Calculations on cubic beryllium peroxide (BeO2) [Pa-3] (+2% biaxial strain in the (001) plane, other dimensions held) with DFT-PBEsol (remark: without LO-TO splitting) yield a maximum zone-center phonon frequency (no LO-TO splitting) of 918 cm⁻¹.
Calculations on MoSi2-type PdTi2 [I4/mmm] (-2.25% uniaxial strain along [100]) with PET-OMAD-S (machine-learned potential) (remark: without LO-TO splitting) yield a maximum zone-center phonon frequency (no LO-TO splitting) of 312 cm⁻¹.
With DFT-PBEsol, we obtain for Be2Sn2PAs3 [C2] (+3% biaxial strain in the (001) plane) (remark: without LO-TO splitting) a maximum zone-center phonon frequency (no LO-TO splitting) of 513 cm⁻¹.
Calculations on rhombohedral La6MoO12 [R-3] (at 6 GPa) with DFT-r2SCAN (remark: without LO-TO splitting) yield a maximum zone-center phonon frequency (no LO-TO splitting) of 750 cm⁻¹.
With DFT-PBEsol, we obtain for cubic BeTe4Zn3 [P-43m] (-0.75% biaxial strain in the (111) plane) (remark: without LO-TO splitting) a maximum zone-center phonon frequency (no LO-TO splitting) of 439 cm⁻¹.
With PET-OMat-S (machine-learned potential), we obtain for In4AsPSb2 [Cm] (+3.6% shear strain between [010] and [100]) (remark: without LO-TO splitting) a maximum zone-center phonon frequency (no LO-TO splitting) of 280 cm⁻¹.
Calculations on trigonal CaF6NaY [P3] with DFT-r2SCAN (remark: without LO-TO splitting) yield a maximum zone-center phonon frequency (no LO-TO splitting) of 433 cm⁻¹.
With DFT-PBEsol, we obtain for orthorhombic Co4Si4TaZr [Cmmm] (+1.6% biaxial strain in the (001) plane) (remark: without LO-TO splitting) a maximum zone-center phonon frequency (no LO-TO splitting) of 522 cm⁻¹.
Calculations on tetragonal PdRuSi2 [P4/mmm] with DFT-PBEsol (remark: without LO-TO splitting) yield a maximum zone-center phonon frequency (no LO-TO splitting) of 406 cm⁻¹.
With DFT-PBEsol, we obtain for hexagonal Hg2MgSe3 [P63mc] (remark: without LO-TO splitting) a maximum zone-center phonon frequency (no LO-TO splitting) of 278 cm⁻¹.
With MACE-MPA-0 (machine-learned potential), we obtain for tetragonal Al3CoNiRu [P4mm] (+1% biaxial strain in the (110) plane) (remark: without LO-TO splitting) a maximum zone-center phonon frequency (no LO-TO splitting) of 327 cm⁻¹.
With DFT-r2SCAN, we obtain for trigonal AlGa4InP6 [P3m1] (remark: without LO-TO splitting) a maximum zone-center phonon frequency (no LO-TO splitting) of 452 cm⁻¹.